First-principles data

compound & space group & system & functional & remark & result \\
\hline
OsAlCl6 & R-3m, rhombohedral & - & r²SCAN+rVV10 & not the ground state & highest spin moment of any atom 0.689 μB \\
Cr4N & Cmmm & at 7.5 GPa & PBEsol & - & average DOS within approximately ±0.2 eV of the Fermi level 1.022 states/eV per atom \\